## C2BiO3 [C2/m]
rVV10 results
mh* (harmonic average over directions): 0.683 m_e
G_VRH: 19.03 GPa
Young's modulus E in the Hill approximation: 50.06 GPa
ν_VRH: 0.315

## Sr4P2BrI [R-3m]
GGA-PBEsol results
mh* (harmonic average over directions): 0.682 m_e
G_VRH: 19.94 GPa
Young's modulus E in the Hill approximation: 49.63 GPa
single-crystal elastic constant C11: 65.67 GPa
single-crystal elastic constant C12: 18.96 GPa

## ordered SnS1.75Se0.25 [R3m]
SCAN results
remark: doubtful
mh* (harmonic average over directions): 1.010 m_e

## HfNb3O6 [R-3]
mTASK results
mh* (harmonic average over directions): 2.904 m_e

## ScY2AlN4 [P2/m]
TASK results
mh* (harmonic average over directions): 0.400 m_e

## KScIn2I5Cl [P1]
GGA-PBEsol results
remark: doubtful
mh* (harmonic average over directions): 1.183 m_e

## chalcopyrite ZnSiSb2
HISS results
mh* (harmonic average over directions): 0.177 m_e

## ordered BaS0.2Se0.8 [Immm]
PBEsol+D3(BJ) results
mh* (harmonic average over directions): 0.466 m_e

## Na2SrPbI6 [R3]
DFT-LDA results
mh* (harmonic average over directions): 1.371 m_e

## TlMgYCl6 [P312]
DFT-LDA results
mh* (harmonic average over directions): 0.881 m_e

## TlIn3F4 [I4mm]
r²SCAN+rVV10 results
mh* (harmonic average over directions): 0.811 m_e
max. Γ phonon freq. (computed cell): 286.0 cm⁻¹

## Sr2MnTeO6 [I4/m]
r²SCAN results
remark: not the ground state; doubtful
mh* (harmonic average over directions): 1.003 m_e

## RbClF2 [R-3m]
DFT-LDA results
remark: doubtful
mh* (harmonic average over directions): 3.663 m_e

## ordered K0.75Rb0.25I [Cmmm]
r²SCAN+D4 results
mh* (harmonic average over directions): 1.106 m_e

## Zn2HfO4 [Imma]
DFT-LDA results
mh* (harmonic average over directions): 1.436 m_e

## LaIn3Cu4O8 [R-3m]
vdW-DF results
remark: doubtful
mh* (harmonic average over directions): 2.108 m_e

## GaSc2AlN4 [Pmmm]
GGA-PBEsol results
mh* (harmonic average over directions): 0.285 m_e
G_VRH: 156.6 GPa
Young's modulus E in the Hill approximation: 379.1 GPa
ν_VRH: 0.210
isotropic aggregate VP: 9.280 km s⁻¹

## LaTeF [P-6m2]
TASK results
mh* (harmonic average over directions): 0.434 m_e

## RbScTeSe [P1]
r²SCAN+D3(BJ)-ATM results
mh* (harmonic average over directions): 0.388 m_e
excess enthalpy over a mechanical mixture of R-3m RbScTe2 and R-3m RbScSe2: 17.72 meV/atom

## InBiSe [P2_1/m]
r²SCAN+D3(BJ) results
mh* (harmonic average over directions): 0.452 m_e

## Bi2O2ClI [P4mm]
WC results
remark: doubtful
mh* (harmonic average over directions): 0.661 m_e

## C5P4 [R3c]
rVV10 results
mh* (harmonic average over directions): 1.282 m_e
G_VRH: 3.87 GPa
Young's modulus E in the Hill approximation: 10.14 GPa
single-crystal elastic constant C11: 12.69 GPa
single-crystal elastic constant C12: 8.68 GPa

## Sc2InY3N6 [P-3m1]
GAM results
mh* (harmonic average over directions): 0.629 m_e

## ordered Sn0.8Ge0.2Te [R-3m]
GAM results
remark: doubtful
mh* (harmonic average over directions): 0.072 m_e

## Cd6ZnS7 [R3m]
r²SCAN results
mh* (harmonic average over directions): 0.392 m_e

## Mg3Cd2HgS6 [P3m1]
MVS results
mh* (harmonic average over directions): 0.621 m_e

## HgMg3S2Se2 [Pmm2]
GGA-PBEsol results
remark: doubtful
mh* (harmonic average over directions): 0.498 m_e

## ordered K2Se0.5Te0.5 [P4/mmm]
mTASK results
remark: doubtful
mh* (harmonic average over directions): 4.516 m_e

## Al5P3As2 [I-4m2]
PBEsol+D3(BJ) results
mh* (harmonic average over directions): 0.311 m_e

## Cs3SO4F [P-43m]
GGA-PBEsol results
remark: doubtful
mh* (harmonic average over directions): 2.565 m_e

## CdSiF6 [Fm-3m]
AM05 results
remark: doubtful
mh* (harmonic average over directions): 4.032 m_e

## LaScCu2O4 [P-3m1]
r²SCAN results
remark: doubtful: two programs disagree under PBEsol
mh* (harmonic average over directions): 1.368 m_e